Simulation summary

| compound | case | theory | mean phonon thermal conductivity κ$_{ph}$ at 200 K from the Peierls-Boltzmann equation with a learned interatomic potential [W m⁻¹ K⁻¹] | largest principal value of the lattice thermal conductivity tensor at 200 K (machine learning interatomic potential, phonon BTE) [W m⁻¹ K⁻¹] | lattice thermal conductivity along the least conductive direction at 200 K (BTE, machine-learned potential) [W m⁻¹ K⁻¹] | MLIP-based Boltzmann-transport lattice thermal conductivity anisotropy (highest/lowest direction) at 200 K | mean lattice contribution to the thermal conductivity at 200 K with all elements monoisotopic (Boltzmann equation, machine-learnt potential) [W m⁻¹ K⁻¹] | mean frequency-normalised phonon linewidth at 200 K from MLIP-based Boltzmann transport [%] |
|---|---|---|---|---|---|---|---|---|
| B1 rubidium iodide | temperature: 200 | Boltzmann equation in PET-MAD, on a structure that the potential relaxed and DFT didn't | 3.02 | 3.02 | 3.02 | 1.00 | 3.03 | 2.0 |